First-principles data

Formula & Case & Method & Remark & Result \\
\hline
reaction CH$_3$C(C)OH* + O* → CH$_3$C(C)O* + OH* on the Ru(0001) surface & - & r2SCAN+rVV10//rev-vdW-DF2 & not checked against measurements & surface reaction energy ΔE, each adsorbate in its own cell 0.52 eV \\
amorphous SiO2 with 4.1 OH per nm² & reaction O-H* + Mo(MeCp)(CO)2(NO) → O-Mo(CO)2(NO)* + MeCpH (Mo(MeCp)(CO)2(NO) = dicarbonyl(methylcyclopentadienyl)(nitrosyl)molybdenum), 1.45 nm² cell & rev-vdW-DF2//r2SCAN+rVV10 & not checked against measurements; one patch of a glass that a learned potential made; the slab has a lower form & reaction energy from the separated reactants to the adsorbed products -0.22 eV; ΔE$_{rxn}$ (separated reactants → separated products) 0.67 eV; product desorption energy 0.90 eV \\
the reaction C2H5* → C2H4* + H* on Ir(211) & - & rev-vdW-DF2 & not checked against measurements & surface reaction energy ΔE, each adsorbate in its own cell -0.71 eV \\
bond scission of adsorbed CH$_3$C(CH$_2$)CH$_3$ that gives CH$_3$C(CH)CH$_3$* and H* on molybdenum (110) & - & r2SCAN+rVV10//rev-vdW-DF2 & not checked against measurements & surface reaction energy ΔE, each adsorbate in its own cell -0.45 eV \\
the reaction AlH(CH3)Br* → AlH(CH3)* + Br* on Al-terminated Al3Ta(110) & - & rev-vdW-DF2 & this method puts whole depositions too far uphill & surface reaction energy ΔE, each adsorbate in its own cell 0.39 eV \\
TiI3(a) → TiI2(a) + I(a) step on the C49-TiSi2(021) slab terminated by Si (bulk cell with a < c < b) & - & optB88-vdW//rev-vdW-DF2 & this method puts whole depositions too far uphill & surface reaction energy ΔE, each adsorbate in its own cell -0.39 eV \\
amorphous MoO3 with 4.1 OH per nm² (a model of molybdenum's native oxide) & reaction O-H* + HfCl4 → O-HfCl3* + HCl at a full inhibitor layer of (dimethylamino)trimethylsilane (bound by SiMe3(NMe2) + H* → SiC3H9* + C2H7N; 2.7 per nm²), less one molecule per cell,, 1.46 nm² cell & rev-vdW-DF2//r2SCAN+rVV10 & not checked against measurements; a surface atom is drawn up, over an unknown barrier; one patch of a glass that a learned potential made & reaction energy from the separated reactants to the adsorbed products -0.46 eV; ΔE$_{rxn}$ (separated reactants → separated products) -0.16 eV \\
reaction Al(Me-amd)(CH3)* → Al(Me-amd)* + CH3* on Ni(111) & Me-amd: N,N'-dimethylacetamidinate & RPBE//rev-vdW-DF2 & this method puts whole depositions too far uphill & surface reaction energy ΔE, each adsorbate in its own cell -0.75 eV \\
reaction SiN(C(CH3)(NCH3))(CH3)* → Me-amd* + Si* on Ni/Si-terminated NiSi(111) & Me-amd: N,N'-dimethylacetamidinate & RPBE//rev-vdW-DF2 & not checked against measurements & surface reaction energy ΔE, each adsorbate in its own cell -0.18 eV \\
amorphous HfO2 with 6.7 OH per nm² & reaction AsH3 → AsH2* + H*, 1.19 nm² cell & ωB97M-V//r2SCAN+rVV10 & not checked against measurements; one patch of a glass that a learned potential made & reaction energy from the separated reactants to the adsorbed products 1.36 eV \\
the reaction Ti(NH)I* → Ti(HI)N* on N/Ti-terminated TiN(100) & - & optB88-vdW//rev-vdW-DF2 & this method puts whole depositions too far uphill & surface reaction energy ΔE, each adsorbate in its own cell 2.72 eV \\
the reaction SiCl2I* → SiClI* + Cl* on Si-terminated tetragonal MoSi2(112) & - & r2SCAN+rVV10//rev-vdW-DF2 & not checked against measurements & surface reaction energy ΔE, each adsorbate in its own cell -0.42 eV \\
decomposition of the NH adsorbate to H and N adatoms on cobalt (0001) & - & r2SCAN+rVV10//rev-vdW-DF2 & not checked against measurements & surface reaction energy ΔE, each adsorbate in its own cell 0.38 eV \\
Ni(CO)$_3$* → Ni(CO)$_2$* + CO* on Si-terminated NiSi$_2$(111) & - & RPBE//rev-vdW-DF2 & this method puts whole depositions too far uphill & surface reaction energy ΔE, each adsorbate in its own cell 0.21 eV \\
surface reaction SiH$_3$OC(CF$_3$)(CHC(CF$_3$)(O))(ads) → hfac(ads) + SiH$_3$(ads) on Cu(111) & hfac: hexafluoroacetylacetonate & r2SCAN+rVV10//rev-vdW-DF2 & not checked against measurements & surface reaction energy ΔE, each adsorbate in its own cell 0.10 eV \\
breakdown of CF$_3$CO* into CF$_3$* and CO* on an Rh(111) surface carrying a preadsorbed O layer of 6.0 atoms per nm² & 1.01 nm² cell & rev-vdW-DF2 & not checked against measurements & surface reaction energy ΔE, each adsorbate in its own cell -0.88 eV \\